First-principles data

When SiTeS (P2_1/c) (temperature: 600, bands: hse06, doping: 19) is calculated with Boltzmann transport at a constant relaxation time (r2SCAN's bands fitted to HSE06's, with spin-orbit coupling), the Seebeck coefficient with 10¹⁹ electrons per cm³ at 600 K from the bands alone is -464 μV/K, the conductivity mass with 10¹⁹ electrons per cm³ at 600 K is 0.85 mₑ, the complexity factor with 10¹⁹ electrons per cm³ at 600 K is 3.2, the peak power factor with electrons at 600 K for 10 fs is 29.9 μW/(cm K²), the peak power factor with electrons at 600 K for 10 fs along the best axis is 44.7 μW/(cm K²) and the ratio of the best axis's peak power factor with electrons at 600 K to the worst axis's at that doping is 10.3. We ran Boltzmann transport at a constant relaxation time (r2SCAN's bands fitted to HSE06's, with spin-orbit coupling) on BiCuTe2 (P3m1) (temperature: 600, bands: hse06, doping: 19) and found that its Seebeck coefficient with 10¹⁹ electrons per cm³ at 600 K from the bands alone is -9 μV/K, its conductivity mass with 10¹⁹ electrons per cm³ at 600 K is 0.20 mₑ, its complexity factor with 10¹⁹ electrons per cm³ at 600 K is 3.1, its peak power factor with electrons at 600 K for 10 fs is 16.8 μW/(cm K²), its peak power factor with electrons at 600 K for 10 fs along the best axis is 20.6 μW/(cm K²) and its ratio of the best axis's peak power factor with electrons at 600 K to the worst axis's at that doping is 2.3. When BeZnSi2As4 (I-4) (temperature: 600, bands: hse06, doping: 19) is calculated with Boltzmann transport at a constant relaxation time (r2SCAN's bands fitted to HSE06's, with spin-orbit coupling), the Seebeck coefficient with 10¹⁹ electrons per cm³ at 600 K from the bands alone is -396 μV/K, the conductivity mass with 10¹⁹ electrons per cm³ at 600 K is 0.39 mₑ, the complexity factor with 10¹⁹ electrons per cm³ at 600 K is 4.7, the peak power factor with electrons at 600 K for 10 fs is 34.9 μW/(cm K²), the peak power factor with electrons at 600 K for 10 fs along the best axis is 37.7 μW/(cm K²) and the ratio of the best axis's peak power factor with electrons at 600 K to the worst axis's at that doping is 1.3. When In2Te2S (Imm2) (temperature: 600, bands: hse06, doping: 19) is calculated with Boltzmann transport at a constant relaxation time (r2SCAN's bands fitted to HSE06's, with spin-orbit coupling), the Seebeck coefficient with 10¹⁹ electrons per cm³ at 600 K from the bands alone is -204 μV/K, the conductivity mass with 10¹⁹ electrons per cm³ at 600 K is 0.21 mₑ, the complexity factor with 10¹⁹ electrons per cm³ at 600 K is 1.2, the peak power factor with electrons at 600 K for 10 fs is 34.9 μW/(cm K²), the peak power factor with electrons at 600 K for 10 fs along the best axis is 62.9 μW/(cm K²) and the ratio of the best axis's peak power factor with electrons at 600 K to the worst axis's at that doping is 3.4.